Task: estimate the ωB97M-V//ωB97X-D3(BJ) result for the gas-phase dissociation PFBr → PF + Br (remark: not checked against measurements).
Answer: bond strength (BDE, 0 K) 2.86 eV

Q: What does ωB97M-V//ωB97X-D3(BJ) give for CoF(CO) → Co(CO) + F (gas phase) (remark: not checked against measurements; spin-contaminated)?
A: The bond strength (BDE, 0 K) is 5.53 eV.